TaNbO5 (No. 10), +2.4% biaxial strain in (001), no Poisson relaxation
functional: optB88-vdW
mean electron mass: 1.27 m_e